Compound	System	Theory	Remark	Result
p(2×1)-O/Mo(110) (0.5 ML, threefold hollow)	C atom (in C12H27HfO3; bonded to 3 H and C; one of 9 alike) of reacted Hf(OtBu)4 (split into C12H27HfO3 (on O) and C4H9O (on Mo)), θ = 0.55 nm⁻²	PBEsol ΔSCF on r2SCAN+rVV10 geometries	its lab check passed, but had no case like this; other products may be lower	C 1s core-level binding energy (CLBE, Fermi-level reference, aligned to one measured peak) 284.59 eV
m-phase HfO2(001) contacted on both sides by Ti3AlC(001)	C atom (bonded to 6 Ti at 2.01 to 2.16 Å; 4.1 Å from the defect's centre; 2.0 Å into the electrode from the electrode's outer plane) at F on C's site (2.1 Å into the electrode from the electrode's outer plane) in a stack	r2SCAN ΔSCF	atoms' shifts narrowly missed their lab check; one small model of the interface; includes a wider rearrangement of the stack; the stack's own moments are left out	C 1s core-electron binding energy (CEBE) from the Fermi level, with one-line calibration to experiment 282.09 eV; C 1s core-level shift (CLS) referenced to the mean binding energy within the electrode in the absence of the defect 0.11 eV
hydroxylated α-Al2O3(0001), with 15.3 bridging OH per nm²	C atom (in a molecule with no bond to the surface; bonded to 2 H, N and C) of intact adsorbed BuNH2, coverage 0.73 per nm²	r2SCAN ΔSCF on r2SCAN+rVV10 geometries	-	C 1s core ionization energy (relative to the vacuum level of the surface with no adsorbate, calibrated using one experimental peak) 290.38 eV
clean (111) surface of copper	C atom (bonded to 3 H and C; one of 3 alike) of intact adsorbed (3-aminopropyl)triethoxysilane, θ = 0.67 nm⁻²	RPBE ΔSCF on r2SCAN+rVV10 geometries	its lab check passed, but had no case like this	C 1s core-level binding energy (CLBE, Fermi-level reference, aligned to one measured peak) 284.74 eV
hydroxylated wurtzite ZnO(0001) surface with 5.6 OH per nm² in bridge sites	C atom (in CH3In; bonded to 3 H and In) of the adsorbed product of the step O-H* + O-InMe2* → (O)2InMe* + CH4 (earlier: InMe3 binds at O-H and loses Me as CH4), θ = 0.92 nm⁻²	HSE06 ΔSCF on r2SCAN+rVV10 geometries	its lab check passed, but had no case like this; the slab has an unscreened polarization field; the slab's own field lowers the top's lines by roughly 0.2 eV against the substrate's; the product may have lower forms	C 1s core ionization energy (relative to the vacuum level of the surface with no adsorbate, calibrated using one experimental peak) 287.78 eV
α-cristobalite SiO2(101) surface with 4.9 single silanol groups per nm²	C atom (bonded to H, 2 C and Al; one of 3 alike) of intact adsorbed Al(iPr)3, θ = 0.61 nm⁻²	HSE06 ΔSCF on r2SCAN+rVV10 geometries	its lab check passed, but had no case like this	C 1s core ionization energy (relative to the vacuum level of the surface with no adsorbate, calibrated using one experimental peak) 288.51 eV
bare TiN(100)	C atom (bonded to 2 H and O, and to Ti of the surface) of intact adsorbed HCHO, coverage 0.86 per nm²	PBEsol ΔSCF on r2SCAN+rVV10 geometries	its lab check passed, but had no case like this	C 1s core-level binding energy (CLBE, Fermi-level reference, aligned to one measured peak) 284.41 eV
NH2/H-terminated Si(100)-(2×1) (one of each per dimer, all NH2 on the same side of the dimer row)	C atom (in C4F6; bonded to F and 2 C, and to Si of the surface; one of 2 alike) of reacted hexafluorobutadiene (turned into C4H4F6N2 (with H4N2 from the slab, on Si)), θ = 0.85 nm⁻²	PBEsol ΔSCF on r2SCAN+rVV10 geometries	its lab check passed, but had no case like this; other products may be lower	C 1s core ionization energy (relative to the vacuum level of the surface with no adsorbate, calibrated using one experimental peak) 291.03 eV
non-passivated (11-20) surface of 4H-SiC	C atom (bonded to 3 H and O) of intact adsorbed MeOH, θ = 0.93 nm⁻²	PBEsol ΔSCF on r2SCAN+rVV10 geometries	at best metastable, as a reacted form is lower; less sure, as electrons probably drifted into a level that the hole pulls down	C 1s core ionization energy (relative to the vacuum level of the surface with no adsorbate, calibrated using one experimental peak) 292.06 eV; C 1s chemical shift referenced to the substrate's own C 1s line 3.96 eV
clean GaN(10-10) surface	C atom (in C6H16NSi; bonded to H, 2 C and N; one of 2 alike) of reacted SiH3(NiPr2) (split into C6H16NSi (on Ga and N) and H (on Ga)), θ = 1.01 nm⁻²	r2SCAN ΔSCF on r2SCAN+rVV10 geometries	its lab check passed, but had no case like this; other products may be lower	C 1s core ionization energy (relative to the vacuum level of the surface with no adsorbate, calibrated using one experimental peak) 291.44 eV
clean (111) surface of gold	C atom (in C2H6Al; bonded to 3 H and Al; one of 2 alike) of the adsorbed product of the step AlMe3 → AlMe2* + Me*, θ = 0.86 nm⁻²	PBEsol ΔSCF on r2SCAN+rVV10 geometries	its lab check passed, but had no case like this; the real surface's full reconstruction is left out; the product may have lower forms	C 1s core-level binding energy (CLBE, Fermi-level reference, aligned to one measured peak) 282.81 eV
surface-hydroxylated m-HfO2(-111) (2.3 OH_t and 2.3 OH_br per nm²)	C atom (in C10H24N3W; bonded to N and 3 C; C-N 1.44 Å, C-C 1.53 to 1.54 Å) of the adsorbed product of the step O-H* + W(NtBu)2(NMe2)2 → O-W(NtBu)2(NMe2)* + HNMe2, θ = 0.76 nm⁻²	HSE06 ΔSCF on r2SCAN+rVV10 geometries	its lab check passed, but had no case like this; the product may have lower forms	C 1s core ionization energy (relative to the vacuum level of the surface with no adsorbate, calibrated using one experimental peak) 291.31 eV
Ru(0001)-p(2×2)-O (θ = 1/4, hcp sites)	C atom (bonded to 3 H and C) of intact adsorbed Si(nPr)(OMe)3, θ = 0.57 nm⁻²	PBEsol ΔSCF on r2SCAN+rVV10 geometries	its lab check passed, but had no case like this	C 1s core-level binding energy (CLBE, Fermi-level reference, aligned to one measured peak) 284.43 eV
bare β-Si3N4 (0001) surface	C atom (bonded to 3 H and Si; one of 3 alike) of intact adsorbed SiMe4, θ = 0.67 nm⁻²	r2SCAN ΔSCF on r2SCAN+rVV10 geometries	its lab check passed, but had no case like this; the surface is metastable, as it has a lower form; at best metastable, as a reacted form is lower	C 1s core ionization energy (relative to the vacuum level of the surface with no adsorbate, calibrated using one experimental peak) 290.19 eV
clean Si0.5Ge0.5(100)-p(2×2) with buckled dimers	C atom (bonded to H and 2 C; C-C 1.37 to 1.43 Å) of intact adsorbed Ru(EtCp)2, θ = 0.82 nm⁻²	r2SCAN ΔSCF on r2SCAN+rVV10 geometries	its lab check passed, but had no case like this; one random arrangement of the alloy; partly dissociated, with a bond stretched by over 18%; less sure, as electrons probably drifted into a level that the hole pulls down	C 1s core ionization energy (relative to the vacuum level of the surface with no adsorbate, calibrated using one experimental peak) 289.15 eV
bare Pd(111)	C atom (bonded to 3 H and Si; one of 2 alike) of intact adsorbed SiMe2(NMe2)2, coverage 0.95 per nm²	RPBE ΔSCF on r2SCAN+rVV10 geometries	its lab check passed, but had no case like this	C 1s core-level binding energy (CLBE, Fermi-level reference, aligned to one measured peak) 284.22 eV
clean Cu2O(111) surface	C atom (in CH3; bonded to 3 H, and to O of the surface; one of 2 alike) of reacted AlMe3 (split into CH3Al (on O), CH3 (on O) and CH3CuO (with CuO from the slab, with no bond to the surface)), θ = 0.81 nm⁻²	HSE06 ΔSCF on r2SCAN+rVV10 geometries	its lab check passed, but had no case like this; another termination may be more stable; the surface is metastable, as it has a lower form; includes a rearrangement of the slab; other products may be lower; less sure, as electrons probably drifted into a level that the hole pulls down	C 1s core ionization energy (relative to the vacuum level of the surface with no adsorbate, calibrated using one experimental peak) 291.30 eV
bare β-Ga2O3(010)	C atom (bonded to 2 O and C, and to O of the surface) of intact adsorbed acetic acid, coverage 0.73 per nm²	HSE06 ΔSCF on r2SCAN+rVV10 geometries	its lab check passed, but had no case like this; the surface is metastable, as it has a lower form; at best metastable, as a reacted form is lower; a bond of the surface opens	C 1s core ionization energy (relative to the vacuum level of the surface with no adsorbate, calibrated using one experimental peak) 294.88 eV
clean (111) surface of rhodium	C atom (bonded to 2 H, N and C; one of 2 alike) of intact adsorbed HNEt2, θ = 1.01 nm⁻²	PBEsol ΔSCF on r2SCAN+rVV10 geometries	its lab check passed, but had no case like this	C 1s core-level binding energy (CLBE, Fermi-level reference, aligned to one measured peak) 285.45 eV
hydroxylated monoclinic ZrO2(-111), with 4.5 bridging OH per nm²	C atom (bonded to 3 C and Hf; one of 2 alike) of intact adsorbed Hf(MeCp)2Me(OMe), coverage 0.75 per nm²	r2SCAN ΔSCF on r2SCAN+rVV10 geometries	its lab check passed, but had no case like this	C 1s core ionization energy (relative to the vacuum level of the surface with no adsorbate, calibrated using one experimental peak) 289.36 eV
bare AlN(10-10)	C atom (bonded to 2 H, C and Ga; one of 2 alike) of intact adsorbed GaEt3, coverage 1.08 per nm²	PBEsol ΔSCF on r2SCAN+rVV10 geometries	its lab check passed, but had no case like this; at best metastable, as a reacted form is lower	C 1s core ionization energy (relative to the vacuum level of the surface with no adsorbate, calibrated using one experimental peak) 288.93 eV
hydroxylated anatase TiO2(001) surface (4.7 terminal OH/nm²)	C atom (bonded to 2 H and 2 C) of intact adsorbed EtCOOH, θ = 0.78 nm⁻²	r2SCAN ΔSCF on r2SCAN+rVV10 geometries	the real surface's full reconstruction is left out	C 1s core ionization energy (relative to the vacuum level of the surface with no adsorbate, calibrated using one experimental peak) 290.92 eV
clean (110) surface of tantalum	C atom (in CH3; bonded to 3 H, and to 3 Ta of the surface; one of 2 alike) of the adsorbed product of the step AlMe2* → AlMe* + Me* (earlier: AlMe3 monomer dissociates at its bond to Me), θ = 0.81 nm⁻²	r2SCAN ΔSCF on r2SCAN+rVV10 geometries	its lab check passed, but had no case like this; the product may have lower forms	C 1s core-level binding energy (CLBE, Fermi-level reference, aligned to one measured peak) 284.06 eV
clean In0.5Ga0.5As(110) surface	C atom (bonded to 3 F and C; one of 2 alike) of intact adsorbed hexafluoroacetylacetone (enol), θ = 0.69 nm⁻²	r2SCAN ΔSCF on r2SCAN+rVV10 geometries	its lab check passed, but had no case like this; the alloy is an ordered stand-in; less sure, as electrons probably drifted into a level that the hole pulls down	C 1s core ionization energy (relative to the vacuum level of the surface with no adsorbate, calibrated using one experimental peak) 296.67 eV